First-principles data

Within PBE0-D3(BJ)//ωB97X-D3(BJ), dissociative electron attachment to gas-phase ZrCl4 yielding ZrCl3⁻ + Cl (remark: not checked against measurements; a ground state's spin is unsure) is found to have a thermochemical onset at 0 K of 3.57 eV.

the dissociation of an isolated CF2Cl molecule into CFCl and F⁻ upon capture of a free electron was studied in PBE0-D3(BJ)//ωB97X-D3(BJ) (remark: not checked against measurements), where its thermochemical onset at 0 K equals 0.95 eV.

the dissociation of an isolated SOF3 molecule into SF3 and O⁻ upon capture of a free electron was studied in PBE0-D3(BJ)//ωB97X-D3(BJ) (remark: not checked against measurements), where its thermochemical onset at 0 K equals 2.65 eV.

the gas-phase ion-pair dissociation e⁻ + SbHBr2 → SbHBr⁺ + Br⁻ + e⁻ was studied in r²SCAN-D4//ωB97X-D3(BJ) (remark: not checked against measurements), where its thermochemical onset at 0 K equals 7.85 eV.

Within PBE0-D3(BJ)//ωB97X-D3(BJ), the gas-phase dissociative electron attachment e⁻ + AsH2Me → AsH2 + CH3⁻ (remark: not checked against measurements) is found to have a thermochemical onset at 0 K of 2.69 eV.

Within PBE0-D3(BJ)//ωB97X-D3(BJ), dissociative electron attachment to gas-phase C2H5I yielding CH3CHI⁻ + H (parent molecule: iodoethane) (remark: not checked against measurements) is found to have a thermochemical onset at 0 K of 3.25 eV.

the gas-phase dissociative ionization e⁻ + SbH2(OEt) → SbH2 + OEt⁺ (rearranged) + 2 e⁻ was studied in CCSD(T)//ωB97X-D3(BJ) (remark: not checked against measurements), where its thermochemical onset at 0 K equals 9.12 eV.

Within B2GP-PLYP-D3(BJ)//ωB97X-D3(BJ), the gas-phase dissociative electron attachment e⁻ + Zr(OMe)4(OH2) → Zr(OMe)3(OH2) + OCH3⁻ (remark: not checked against measurements) is found to have a thermochemical onset at 0 K of 3.44 eV.

the gas-phase dissociative ionization e⁻ + GaMe2(OH) → GaMe2⁺ + OH + 2 e⁻ was studied in PBE0-D3(BJ)//ωB97X-D3(BJ) (remark: not checked against measurements), where its thermochemical onset at 0 K equals 10.42 eV.

the inelastic electron–GeH2I collision yielding the anion I⁻ and a GeH2⁺ cation made of loosely bound fragments in the gas phase was studied in CCSD(T)//ωB97X-D3(BJ) (remark: not checked against measurements), where its thermochemical onset at 0 K equals 7.70 eV.

Within r²SCAN-D4//ωB97X-D3(BJ), the gas-phase ion-pair formation e⁻ + TiCl3(NEt2) → TiCl2(NEt2)⁺ (rearranged) + Cl⁻ + e⁻ (remark: not checked against measurements) is found to have a thermochemical onset at 0 K of 7.85 eV.

the gas-phase dissociative electron attachment e⁻ + SiF(NH2) → Si(NH2) + F⁻ was studied in r²SCAN-D4//ωB97X-D3(BJ) (remark: not checked against measurements), where its thermochemical onset at 0 K equals 2.93 eV.